Compound  Space group  System  Method  Remark  Result  experiment
BiAlO3  R32, #155  -  PBE  -  calculated minimum direct band gap 1.302 eV  -
rubidium fluoride (RbF)  Fm-3m, #225  on the lattice of CsF  PBE  -  ε∞ (isotropic average) 1.919; directionally averaged long-wavelength refractive index 1.385; signed birefringence (nε − nω) 0.000  unstrained RbF (NaCl type, Fm-3m): refractive index 1.398 (at 589 nm, 291 K); unstrained RbF (phase not stated): electronic permittivity 1.96 (4 K)
CdZn3S4  P3m1  +1.2% uniaxial strain along [1-100]  PBE  -  mh* (harmonic average over directions) 0.487 m_e  -
PbZrO3  Amm2  +1.6% biaxial strain in the (010) plane, other dimensions held  r²SCAN  doubtful  elastic strain energy 6.160 meV atom⁻¹  -
L12 titanium trialuminide  Pm-3m, #221  -  EAM (force field)  -  bulk modulus K 123 GPa  TiAl3 (tI8, I4/mmm): bulk modulus 105.6 GPa (polycrystal, average of single-crystal constants)
lithium orthosilicate (Li4SiO4)  Cmcm, #63  -  PBE  -  mh* (harmonic average over directions) 2.688 m_e  -
Ga2NP  P3m1, #156  on the lattice of Al2NP  PBE+D4  -  average DOS within approximately ±0.2 eV of the Fermi level 0.073 states/eV per atom  -
Pb2SSe  -  2D sheet  PW91  doubtful  me* 0.16 m_e  -
rock-salt lithium chloride  -  +1.5% biaxial strain in the (110) plane  GW (G₀W₀@PBEsol)  -  calculated bandgap energy 8.81 eV  unstrained LiCl (rock salt, Fm-3m): band gap 9.4 eV (mostly low-temperature values)
CdI2  -  sheet  HSE06  -  calculated minimum direct band gap 3.753 eV  -
BaPbZr2O6  Pmm2, #25  -1.5% biaxial strain in the (001) plane  rSCAN  -  me* 0.67 m_e  -
B6As  R-3m  -  PBE  doubtful  mh* (harmonic average over directions) 0.636 m_e  -
SbB3N4  Pmm2, #25  -  PBE+D3(BJ)  -  V/N 13.1 A^3/atom  -
GeTiO4  P-3m1, #164  +2.25% uniaxial strain along [11-20]  MACE-MPA-0 (machine-learned potential)  -  V/N 23.2 A^3/atom  -
CuAl2SnO6  P-3m1  -  PBE+D3(BJ)  -  V/N 11.1 A^3/atom  -
RuNiAl2  P4/mmm, #123  +1.5% shear strain between [100] and [001]  WC  -  average DOS within approximately ±0.2 eV of the Fermi level 0.351 states/eV per atom; average band velocity magnitude at EF 5.278 10⁵ m/s  -
Na4LiBr5  I4/mmm, #139  -  r²SCAN  -  elastic constant C13 11.02 GPa; elastic constant C33 48.12 GPa; elastic constant C44 11.96 GPa  -
calcium titanate (CaTiO3)  Pm-3m, #221  -  LDA  -  formation energy -3.52 eV atom⁻¹  CaTiO3 (Pnma): formation enthalpy -1660.6 kJ/mol (298 K)
GeHfO4  P-6m2, #187  -  SevenNet-0 (machine-learned potential)  -  formation energy -2.50 eV atom⁻¹  -
TaWSSe3  P3m1, #156  -  PBE+D3(BJ)  -  formation energy -0.74 eV atom⁻¹  -
aluminum antimonide (AlSb)  -  2D sheet, -1.5% uniaxial strain in its plane, at right angles to a shortest lattice vector  LDA (VWN)  -  average DOS within approximately ±0.2 eV of the Fermi level 0.481 states/eV per atom  -
SnSi2O6  C2, #5  -  optB88-vdW  -  V/N 13.7 A^3/atom  -
MnVGaSn2  Cmce, #64  -  PBE  -  net magnetization 0.46 μB per atom  -
anti-CdI2-type dititanium oxide  P-3m1, #164  at 6 GPa  PET-OMat-S (machine-learned potential)  -  V/N 11.9 A^3/atom  -